Calculated properties

According to r²SCAN+SOC, Ta substituting for Hf (8-fold site) in Hf5CuPb3 [P63/mcm] (5% Ta) has a DOS near EF (about ±0.4 eV) of 0.676 states/eV per atom.